Simulation summary

1. monoclinic BiHg₄S₂Cl₅ [No. 4]: r2SCAN+rVV10 shifted to the HSE06 gap refractive index in the long-wavelength limit 2.28, high-frequency dielectric constant 5.18, refractive index at 589 nm 2.41, birefringence in the long-wavelength limit 0.172, birefringence (λ = 589 nm) 0.227, Abbe coefficient 12
2. monoclinic Li₃In(AsO₄)₂ [No. 12]: r2SCAN shifted to the HSE06 gap refractive index in the long-wavelength limit 1.76, high-frequency dielectric constant 3.09, refractive index at 589 nm 1.78, birefringence in the long-wavelength limit 0.038, birefringence (λ = 589 nm) 0.037, Abbe coefficient 47
3. orthorhombic KCrS₃ [No. 71]: r2SCAN+rVV10 shifted to the HSE06 gap refractive index in the long-wavelength limit 2.54, high-frequency dielectric constant 6.45, refractive index at 589 nm 3.01, birefringence in the long-wavelength limit 0.536, birefringence (λ = 589 nm) 0.996, photon energy at which the direct absorption coefficient reaches 1 μm⁻¹ 2.31 eV
4. GdLu3S6 [P21/m]: r2SCAN shifted to the HSE06 gap refractive index in the long-wavelength limit 2.54, high-frequency dielectric constant 6.45, refractive index at 589 nm 2.72, birefringence in the long-wavelength limit 0.025, birefringence (λ = 589 nm) 0.037, photon energy at which the direct absorption coefficient reaches 1 μm⁻¹ 2.51 eV
5. monoclinic CsRb₃Tl₂Br₆ [No. 12]: r2SCAN+rVV10 shifted to the HSE06 gap refractive index in the long-wavelength limit 1.78, high-frequency dielectric constant 3.16, refractive index at 589 nm 1.82, birefringence in the long-wavelength limit 0.005, birefringence (λ = 589 nm) 0.006, Abbe coefficient 24
6. trigonal CdGaIO₆ [No. 163]: r2SCAN shifted to the HSE06 gap refractive index in the long-wavelength limit 1.91, high-frequency dielectric constant 3.66, refractive index at 589 nm 1.95, birefringence in the long-wavelength limit 0.043, birefringence (λ = 589 nm) 0.042, Abbe coefficient 34
7. rhombohedral LiBi(CO₃)₂ [No. 148]: r2SCAN shifted to the HSE06 gap+SOC refractive index in the long-wavelength limit 1.96, high-frequency dielectric constant 3.84, refractive index at 589 nm 2.02, birefringence in the long-wavelength limit 0.247, birefringence (λ = 589 nm) 0.271, Abbe coefficient 21
8. orthorhombic TlCuZrF₇ [No. 63]: r2SCAN shifted to the HSE06 gap refractive index in the long-wavelength limit 1.59, high-frequency dielectric constant 2.54, refractive index at 589 nm 1.61, birefringence in the long-wavelength limit 0.040, birefringence (λ = 589 nm) 0.043, Abbe coefficient 60
9. orthorhombic Rb₂GaB₅O₁₀·4H₂O [No. 20]: r2SCAN shifted to the HSE06 gap refractive index in the long-wavelength limit 1.49, high-frequency dielectric constant 2.23, refractive index at 589 nm 1.50, birefringence in the long-wavelength limit 0.026, birefringence (λ = 589 nm) 0.027, Abbe coefficient 78
10. monoclinic LiTlSnTe₂ [No. 12]: r2SCAN+rVV10 shifted to the HSE06 gap refractive index in the long-wavelength limit 3.39, high-frequency dielectric constant 11.5, refractive index at 589 nm 4.25, birefringence in the long-wavelength limit 0.316, birefringence (λ = 589 nm) 0.985, photon energy at which the direct absorption coefficient reaches 1 μm⁻¹ 1.35 eV
11. tetragonal Rb₃MnF₇ [No. 127]: r2SCAN+U shifted to the HSE06 gap refractive index in the long-wavelength limit 1.53, high-frequency dielectric constant 2.33, refractive index at 589 nm 1.54, birefringence in the long-wavelength limit 0.005, birefringence (λ = 589 nm) 0.005, Abbe coefficient 47
12. trigonal Zn₅Te₄Se [No. 156]: r2SCAN shifted to the HSE06 gap+SOC refractive index in the long-wavelength limit 2.67, high-frequency dielectric constant 7.14, refractive index at 589 nm 2.90, birefringence in the long-wavelength limit 0.041, birefringence (λ = 589 nm) 0.046, photon energy at which the direct absorption coefficient reaches 1 μm⁻¹ 1.73 eV
13. rhombohedral indium(II) sulfide [No. 166]: r2SCAN+rVV10 shifted to the HSE06 gap refractive index in the long-wavelength limit 2.55, high-frequency dielectric constant 6.52, refractive index at 589 nm 2.76, birefringence in the long-wavelength limit 0.152, birefringence (λ = 589 nm) 0.240, photon energy at which the direct absorption coefficient reaches 1 μm⁻¹ 1.68 eV
14. orthorhombic CrVO₅ [No. 62]: r2SCAN+U shifted to the HSE06 gap refractive index in the long-wavelength limit 2.37, high-frequency dielectric constant 5.61, refractive index at 589 nm 2.65, birefringence in the long-wavelength limit 0.073, birefringence (λ = 589 nm) 0.183, photon energy at which the direct absorption coefficient reaches 1 μm⁻¹ 2.37 eV
15. NaPbScCl6 [P-31c]: r2SCAN shifted to the HSE06 gap+SOC refractive index in the long-wavelength limit 1.86, high-frequency dielectric constant 3.46, refractive index at 589 nm 1.91, birefringence in the long-wavelength limit 0.074, birefringence (λ = 589 nm) 0.085, Abbe coefficient 24
16. CsMgPuSe3 [Cmcm]: r2SCAN+rVV10 shifted to the HSE06 gap refractive index in the long-wavelength limit 2.09, high-frequency dielectric constant 4.38, refractive index at 589 nm 2.17, birefringence in the long-wavelength limit 0.144, birefringence (λ = 589 nm) 0.178, Abbe coefficient 19
17. PtSe2Cl2 [C2/m]: r2SCAN+rVV10 shifted to the HSE06 gap refractive index in the long-wavelength limit 3.20, high-frequency dielectric constant 10.2, refractive index at 589 nm 4.59, birefringence in the long-wavelength limit 0.848, birefringence (λ = 589 nm) 2.312, photon energy at which the direct absorption coefficient reaches 1 μm⁻¹ 1.76 eV
18. tetragonal Nd₂NiO₄ [No. 139]: r2SCAN+U shifted to the HSE06 gap refractive index in the long-wavelength limit 2.15, high-frequency dielectric constant 4.61, refractive index at 589 nm 2.20, birefringence in the long-wavelength limit 0.095, birefringence (λ = 589 nm) 0.098, photon energy at which the direct absorption coefficient reaches 1 μm⁻¹ 4.23 eV
19. monoclinic Na₃Gd(BO₃)₂ [No. 14]: r2SCAN shifted to the HSE06 gap refractive index in the long-wavelength limit 1.65, high-frequency dielectric constant 2.72, refractive index at 589 nm 1.67, birefringence in the long-wavelength limit 0.022, birefringence (λ = 589 nm) 0.023, Abbe coefficient 55
20. Li3VO4 [Pnma]: r2SCAN shifted to the HSE06 gap refractive index in the long-wavelength limit 1.83, high-frequency dielectric constant 3.36, refractive index at 589 nm 1.87, birefringence in the long-wavelength limit 0.003, birefringence (λ = 589 nm) 0.003, Abbe coefficient 31
21. orthorhombic K₆LiFe₂₄S₂₆Cl [No. 25]: r2SCAN shifted to the HSE06 gap refractive index in the long-wavelength limit 2.73, high-frequency dielectric constant 7.46, refractive index at 589 nm 3.13, birefringence in the long-wavelength limit 0.109, birefringence (λ = 589 nm) 0.578, photon energy at which the direct absorption coefficient reaches 1 μm⁻¹ 1.55 eV
22. orthorhombic Rb₂Si₃B₂O₁₀ [No. 43]: r2SCAN shifted to the HSE06 gap refractive index in the long-wavelength limit 1.56, high-frequency dielectric constant 2.44, refractive index at 589 nm 1.57, birefringence in the long-wavelength limit 0.003, birefringence (λ = 589 nm) 0.004, Abbe coefficient 89
23. monoclinic KPdCl₃ [No. 12]: r2SCAN+rVV10 shifted to the HSE06 gap refractive index in the long-wavelength limit 1.79, high-frequency dielectric constant 3.19, refractive index at 589 nm 1.84, birefringence in the long-wavelength limit 0.332, birefringence (λ = 589 nm) 0.386, Abbe coefficient 20
24. TaHSe2 [R3m]: r2SCAN+rVV10 shifted to the HSE06 gap refractive index in the long-wavelength limit 3.15, high-frequency dielectric constant 9.95, refractive index at 589 nm 3.48, birefringence in the long-wavelength limit 0.280, birefringence (λ = 589 nm) 0.395, photon energy at which the direct absorption coefficient reaches 1 μm⁻¹ 2.71 eV
25. monoclinic InHfF₅ [No. 14]: r2SCAN shifted to the HSE06 gap refractive index in the long-wavelength limit 1.80, high-frequency dielectric constant 3.23, refractive index at 589 nm 1.85, birefringence in the long-wavelength limit 0.062, birefringence (λ = 589 nm) 0.099, Abbe coefficient 19
26. Mg(IO3)2·4H2O [P21/c]: r2SCAN+rVV10 shifted to the HSE06 gap refractive index in the long-wavelength limit 1.75, high-frequency dielectric constant 3.08, refractive index at 589 nm 1.79, birefringence in the long-wavelength limit 0.111, birefringence (λ = 589 nm) 0.122, Abbe coefficient 35
27. tetragonal Ag₂MgGeO₄ [No. 82]: r2SCAN shifted to the HSE06 gap refractive index in the long-wavelength limit 1.93, high-frequency dielectric constant 3.73, refractive index at 589 nm 2.04, birefringence in the long-wavelength limit 0.024, birefringence (λ = 589 nm) 0.001, photon energy at which the direct absorption coefficient reaches 1 μm⁻¹ 2.24 eV
28. trigonal BaMgSbH [No. 156]: r2SCAN+rVV10 shifted to the HSE06 gap refractive index in the long-wavelength limit 2.80, high-frequency dielectric constant 7.82, refractive index at 589 nm 3.23, birefringence in the long-wavelength limit 0.147, birefringence (λ = 589 nm) 0.218, photon energy at which the direct absorption coefficient reaches 1 μm⁻¹ 2.75 eV
29. tetragonal Cs₂TiI₂Br₄ [No. 139]: r2SCAN+rVV10 shifted to the HSE06 gap refractive index in the long-wavelength limit 2.12, high-frequency dielectric constant 4.50, refractive index at 589 nm 2.45, birefringence in the long-wavelength limit 0.103, birefringence (λ = 589 nm) 0.203, photon energy at which the direct absorption coefficient reaches 1 μm⁻¹ 2.25 eV
30. olivine-type CaYbInS₄: r2SCAN+rVV10 shifted to the HSE06 gap refractive index in the long-wavelength limit 2.29, high-frequency dielectric constant 5.25, refractive index at 589 nm 2.85, birefringence in the long-wavelength limit 0.071, birefringence (λ = 589 nm) 0.501, photon energy at which the direct absorption coefficient reaches 1 μm⁻¹ 2.20 eV
31. monoclinic V₃O₅F₃ [No. 9]: r2SCAN+U shifted to the HSE06 gap refractive index in the long-wavelength limit 2.28, high-frequency dielectric constant 5.21, refractive index at 589 nm 2.54, birefringence in the long-wavelength limit 0.225, birefringence (λ = 589 nm) 0.310, photon energy at which the direct absorption coefficient reaches 1 μm⁻¹ 2.23 eV
32. triclinic Gd₅Mo₂O₁₂ [No. 1]: r2SCAN+U shifted to the HSE06 gap refractive index in the long-wavelength limit 2.24, high-frequency dielectric constant 5.02, refractive index at 589 nm 2.37, birefringence in the long-wavelength limit 0.172, birefringence (λ = 589 nm) 0.316, photon energy at which the direct absorption coefficient reaches 1 μm⁻¹ 1.77 eV